First-principles data

Within r²SCAN on r²SCAN+rVV10 geometries, the reaction Si-N + H2O → Si-OH + H-N of one molecule with one Si-N bond in Si4O5N2 glass (min. found across such bonds) (remark: the same calculation in r2SCAN+rVV10 missed its lab check on reaction energies; a learned potential made the glass) is found to have an E(product) − E(empty glass) − E(free molecule) of -2.39 eV.
the dissociation step *AlH(CH3)2 → *AlH(CH3) + *CH3 on the (110) facet of RhAl terminated by both Al and Rh was studied in optB88-vdW//rev-vdW-DF2 (remark: this method puts whole depositions too far uphill; a bond is so stretched that an adsorbate may be little more than its pieces), where its reaction energy relative to isolated adsorbed species, without coadsorbate interactions equals -0.06 eV.